First-principles data

## clean m-HfO2(-111), etch step CH2F2(g) → CH2F (on 1 Hf and 1 O) + F (on 1 Hf) (CH2F2 breaking its C-F bond), 1.31 nm² surface cell
transition-state theory on HSE06-D3(BJ)//r2SCAN+rVV10 results
remark: not checked against measurements
log10 of the gas-surface reaction rate per open site in s⁻¹ at 1 Torr and 25 °C, gas phase as the initial state: -11.2
log10 of the gas-surface reaction rate per open site in s⁻¹ at 1 Torr and 250 °C, gas phase as the initial state: -5.9
log10 of the gas-surface reaction rate per open site in s⁻¹ at 1 Torr and 600 °C, gas phase as the initial state: -2.8
log10 k (k in s⁻¹) at 25 °C, starting from the adsorbed state: -10.1
log10 k (k in s⁻¹) at 250 °C, starting from the adsorbed state: -0.2
log10 k (k in s⁻¹) at 600 °C, starting from the adsorbed state: 5.1

## rutile TiO2 with 4 interstitial H and 1 Ti vacancy in 16 formula units, lowest arrangement found, stress-free, space group C2/m, the ideal rutile cell's axes a ≤ b, single domain at 0 K and fixed strain
LDA results
remark: the same calculation in r2SCAN+rVV10 missed its lab check; functionals disagree over twofold along one direction; functionals disagree on whether it's polar; undoped rutile TiO2 comes out much too soft
lowest eigenvalue of ε(0): 100
median eigenvalue of the static permittivity tensor εs: 110
largest principal static dielectric constant: 235

## gaseous SO2Cl2, name: sulfuryl chloride
binary-encounter-Bethe (BEB) theory on Hartree-Fock orbitals with an ωB97M-V threshold results
remark: not checked against measurements
total electron impact ionisation cross-section at 200 eV: 8.43 Å²
total electron impact ionisation cross-section at 500 eV: 5.11 Å²
total electron impact ionisation cross-section at 1000 eV: 3.13 Å²

## bare Ru(0001), bis(ethylcyclopentadienyl)ruthenium adsorbed on a full inhibitor layer of diethyl disulfide (bound by Et2S2 → 2 C2H5S*; 2.5 per nm²), 1.57 nm² cell
rev-vdW-DF2//r2SCAN+rVV10 results
remark: not checked against measurements
molecular adsorption energy (negative if bound): -0.49 eV

## F adlayer on the Si-terminated CoSi2(111) surface, surface cell area 1.12 nm²
r2SCAN+rVV10//rev-vdW-DF2 results
remark: not checked against measurements; the surface itself rearranges
adlayer formation energy per adsorbate at 13.5/nm², with gas-phase F2 as the reference state: -4.00 eV

## gaseous Ta(SiH3)Cl4, name: tetrachloro(silyl)tantalum
r2SCAN-D4//ωB97X-D3(BJ) results
remark: not checked against measurements
vertical ionization energy: 9.27 eV
adiabatic ionization potential with rearrangement of the cation: 8.08 eV
vertical first electron affinity: 1.78 eV
adiabatic electron affinity: 2.23 eV
anion vertical electron detachment energy (VEDE): 2.61 eV

## rhodium (Rh) (space group Fm-3m), Sc at a substitutional site (ScRh)
r2SCAN + defect scattering theory results
dρ_0/dc (c → 0): 2.83 μΩ cm per at.%

## monoclinic (P21/c) HfO2 with Ti on 3.12% of the cation sites, stress-free, one quasi-random Hf31TiO64 cell
r²SCAN results
remark: not checked against measurements
shortest pseudocubic lattice parameter: 5.105 Å
intermediate edge length of the pseudocubic cell: 5.172 Å
largest pseudocubic lattice parameter: 5.290 Å

## non-crystalline InGaZnO4 formed by cooling at 270 kelvin per picosecond, O atom (bonded to 1 In and 2 Ga; 2.78 Å from the defect) at an O vacancy (charge +2; the missing O was bonded to 1 Ga and 2 Zn; nearest metals Zn at 2.2 Å, Zn at 2.4 Å, Ga at 2.5 Å, Ga at 2.7 Å and Ga at 2.7 Å)
LAK on r2SCAN geometries results
remark: such values missed their lab check; a learned potential made the glass; includes a lasting rearrangement of the glass
C_Q (e²qQ/h) of ¹⁷O: -2.47 MHz

## bare GaN(11-20), reaction GaH(g) → GaH* (adsorption of a growth species), 1.14 nm² supercell
HSE06-D3(BJ)//r2SCAN+rVV10 results
remark: not checked against measurements
adsorption energy (negative if bound): -2.66 eV

## Si(111), with one H on each top Si atom, band of the rock of CH3 bonded to Si (mixed with the antisymmetric Si-C stretch of CH3 bonded to Si; the 3rd highest in wavenumber of 3 such; 3 modes per cell) at the reacting site after the step Si-H* + SiMe3(NMe2) → Si-SiMe3* + HNMe2, 1.2 nm² cell
r2SCAN+rVV10 results
remark: the product may have lower forms
ω_harm (lowest mode of the band): 677 1/cm
position of the band's highest-lying mode in the harmonic approximation: 690 1/cm

## the reaction cyclo[CH2CH2CHCHCH]* → CpH* + H* on Al-terminated θ-CuAl2(001)
harmonic transition-state theory on optB88-vdW//rev-vdW-DF2 results
remark: the same calculation in rev-vdW-DF2 missed its lab check on barriers
log10 k_fwd (s⁻¹) at 200 °C: 2.8
log10 k_fwd (s⁻¹) at 300 °C: 4.6
log10 k_fwd (s⁻¹) at 400 °C: 5.9
300 °C reverse rate constant per site at unit coverages, log10(k/s⁻¹): 6.1

## Si0.5Ge0.5(100) passivated with OH on the Si end and H on the Ge end of every dimer, switching sides from one dimer to the next in the row, surface Ge atom (bonded to H, 2 Si and Ge; 1.6 Å below the surface's top heavy atom; one of 2 alike)
HSE06 ΔSCF on r2SCAN+rVV10 geometries results
remark: one random arrangement of the alloy; a 3p hole stands in for the 3d one
Ge 3d5/2 core ionization energy (vacuum-level reference, calibrated using one measured peak): 33.58 eV
Ge 3d5/2 binding energy shift relative to the substrate peak: 0.16 eV

## anatase cell of 8 TiO2 units with yttrium replacing 2 of the titanium atoms and 2 H in the interstices, most stable configuration found, fully relaxed cell, P1 symmetry, ideal anatase axes with a ≤ b
PBEsol on r2SCAN+rVV10 geometries results
remark: not checked against measurements; the anatase cell is partly reconstructed
site-averaged aa component of the Ti Born effective charge tensor: 6.53 e
avg. Ti Born effective charge (BEC, bb component): 5.14 e
mean cc component of the Born effective charge tensor of Ti: 5.58 e
site-averaged aa component of the Y Born effective charge tensor: 3.98 e
avg. Y Born effective charge (BEC, bb component): 4.18 e
mean cc component of the Born effective charge tensor of Y: 3.86 e

## bare Pnma-NiSi(010) (shortest cell edge along b), Cl atom (bonded to Hf) of intact adsorbed HfCl4, coverage 0.89 × 10¹⁴ cm⁻²
RPBE ΔSCF on r2SCAN+rVV10 geometries results
remark: not checked against measurements; the thin slab distorts; the surface is metastable, as it has a lower form
ΔEB(Cl 2p3/2) relative to Hf-bonded Cl in HfCl4 gas with the surface's pre-adsorption work function added: -2.67 eV

## pair of neutral Sr and Sn atoms in vacuum, lowest-energy state found, with respect to the isolated atoms
scalar-relativistic Hartree-Fock results
remark: not checked against measurements
interaction energy at a separation of 1.3 Å: 76.81 eV
interaction energy at a separation of 1.4 Å: 54.23 eV
interaction energy at a separation of 1.5 Å: 38.54 eV
interaction energy at a separation of 1.6 Å: 27.60 eV
interaction energy at a separation of 1.8 Å: 14.62 eV
interaction energy at a separation of 2 Å: 8.012 eV

## rock salt AlN with compensating vacancies on 4.17% of the cation sites and compensating vacancies on 4.17% of the N sites, relaxed lattice, Al46N46 simulation cell
PBEsol results
cell parameter a: 4.057 Å

## α-alumina, C–N complex (CO–NO), charge +1, spin 1, about C1 symmetry, nucleus: Al with 4 O at 1.75 to 2.18 Å, 1 N at 1.90 Å and 1 C at 2.02 Å, 2.02 Å from the atom with the most spin
HSE06 results
remark: the ground state is unsure; the isotropic part lacks core polarization
smallest-magnitude principal component of A(²⁷Al): -12.8 MHz
intermediate-magnitude principal component of A(²⁷Al): -24.1 MHz
largest-magnitude principal value of the ²⁷Al hyperfine tensor: -25.9 MHz

## aqueous conversion of [Ga(C4H4O4)(H2O)5]⁺ (octahedral, singlet, ligand bound by 1 carboxyl O) to [Ga(C4H5O4)(OH)(H2O)4]⁺ (octahedral, singlet, ligand bound by 1 carboxyl O, protonated at carboxyl O), balanced by liquid water; ligand, in any protonation state: succinate
r2SCAN-D4/SMD//B3LYP-D4 with no outer waters results
remark: not checked against measurements
standard ΔG at 25 °C: -5.7 kJ mol⁻¹

## the gas-phase dissociative ionization e⁻ + VCl3(NHMe) → VCl3 + NHMe⁺ (rearranged) + 2 e⁻
PBE0-D3(BJ)//ωB97X-D3(BJ) results
remark: not checked against measurements
0 K thermochemical threshold energy: 8.87 eV

## amorphous Si3N4 with 4.3 NH2 and 4.3 NH per nm², reaction [C2H2O2]H* + RuO4 → [C2H2O2]ORuO2(OH)* at a full inhibitor layer of acetic acid (bound by AcOH + NH2* → C2H3O2* + NH3; 4.3 per nm²), less one molecule per cell,, 1.16 nm² cell
optB88-vdW//r2SCAN+rVV10 results
remark: not checked against measurements; its edge-sharing tetrahedra may be unusually reactive; one patch of a glass that a learned potential made; the slab has a lower form
ETS relative to the separated reactants: 0.62 eV
activation barrier from the adsorbed state: 1.37 eV
energy of the adsorbed products relative to the separated reactants: -0.79 eV

## perovskite SrTiO3 with 1 In and 1 Ta both substituting for Ti per 4 formula units, most stable configuration found, fully relaxed cell, P1 symmetry
PBEsol results
remark: not checked against measurements
lowest zone-center optical phonon frequency of the 20-atom cell without LO-TO splitting: 36 1/cm
highest zone-centre optical phonon frequency in the 20-atom cell without LO-TO splitting: 824 1/cm

## I atom loss from gaseous PH2I to form PH2
ωB97M-V//ωB97X-D3(BJ) results
remark: not checked against measurements
bond strength (BDE, 0 K): 2.10 eV

## GeSi3 (space group P-4m2), Pd on Si's site, an ordered alloy, on the 1c site with 4 Si neighbours at a mean 2.36 Å
r2SCAN with HSE06 band edges results
remark: this method missed its lab check
q_min (lowest stable charge state): -1 e

## O-segregated Ru(0001)/TiN(001) coincidence interface, areal solute density 1/1.01 nm⁻², commensurate 16:11 surface cells, θ = 4.3°, ε(TiN) = 3.1%, -0.2%
r²SCAN results
remark: this method missed its lab check; an idealized interface, with no sites tried inside the TiN
solute-induced change in the work of separation per solute atom in the Rice-Wang model, solute on the TiN side after fracture (negative = embrittling): -2.00 eV
change in work of separation per unit area, solute on the TiN fracture surface: -0.32 J m⁻²

## missing O atom near the interface of amorphous Al2O3 with amorphous In3GaZn2O8, d = 5.4 Å from interface 1 into a-In3GaZn2O8, first shell 3 In / 1 Zn
HSE06 results
remark: one site in one model; one charge is only metastable; the glass itself may hold the carrier; a nearby site is lower; a lower state of another sort isn't counted; a charge may be bound only by the small cell; a lower structure may be missing; this method missed its lab check; includes rebonding
vertical charge transition level above the VBM of amorphous In3GaZn2O8 (charge +1 → +2): 1.88 eV
ionic relaxation energy in charge state +2 after a vertical transition from charge state +1: 0.57 eV
configuration coordinate displacement ΔQ for the +2/+1 transition: 8.4 amu^½ Å

## gaseous CFI3, name: fluorotriiodomethane
ωB97M-V//ωB97X-D3(BJ) results
remark: not checked against measurements
adiabatic ionization potential with rearrangement of the cation: 9.21 eV
vertical first electron affinity: 1.12 eV
adiabatic electron affinity: 1.89 eV
anion vertical electron detachment energy (VEDE): 2.32 eV

## tetragonal ZrO2:Ge (P42/nmc, Ge at 6.25% of cations), Zr30Ge2O64 SQS supercell, one configuration, matched to the polar phase's (001) plane at -1% biaxial strain, own lowest-energy orientation
LDA results
remark: not checked against measurements
average ion-clamped dielectric constant ε∞: 5.49

## gaseous NbF5(AsH3)
PBE0-D3(BJ) results
shortest Nb–F bond distance between the central atom and a ligand: 1.833 Å
maximum Nb-F distance between the central atom and its ligands: 1.865 Å
r(Nb-As) between the central atom and the ligand: 2.928 Å
partial charge on the central Nb from IAO population analysis: 2.10 e
central-atom Nb charge from Bader charge analysis: 3.08 e

## amorphous SiCN:H with a hydrogen content of 39 at.% (simulation cell Si36N22C28H54), one triplet O2 molecule
r2SCAN on r2SCAN+rVV10 geometries results
remark: not checked against measurements; the glass is a bond-switching model; the search can miss sites where the gas takes an electron or reacts
gas permeation barrier, taken as the maximum insertion energy along the easiest path through the glass with respect to the free gas (median of 5 supercells): 0.44 eV
median percolation barrier for diffusion through 5 glass cells, each measured from its deepest site: 0.44 eV

## (111) surface of iridium with 25% of its fcc hollows occupied by oxygen in a 2×2 superstructure, surface O atom (bonded to 3 Ir, and to W of the adsorbate; 0.1 Å above the adsorbate-free surface's top heavy atom) beside reacted W(CO)6 (split into C4O4W (on Ir and O) and 2 × CO (on Ir)), coverage 0.98 × 10¹⁴ cm⁻²
r2SCAN+rVV10 results
remark: other products may be lower
smallest bond length d(O–Ir): 2.08 Å
longest O–Ir bond length: 2.23 Å
d(O–W_ads): 2.26 Å

## first transition state in the aqueous cleavage of the Si-N bond of Si(NHSiH3)3-NH2 (a cluster model of silicon nitride) by HF with acetic acid, 3 further explicit waters, etchant at 1 mol/L, its parts already together, associative path; at this point: Si-F forms
ωB97M-V/SMD//B3LYP-D4 results
Si(central)–N(leaving) Wiberg index: 0.55
q_IAO(central Si): 1.74 e
leaving-nitrogen IAO charge: -0.78 e
Wiberg index of the developing Si···F bond: 0.21